compound & space group & system & theory & remark & magnetic moment [μB/atom] \\
\hline
tetragonal Sr₂TiMnO₆ & P4/mmm & -0.8% biaxial strain in the (001) plane & DFT (PBEsol) & not the ground state & 0.30 \\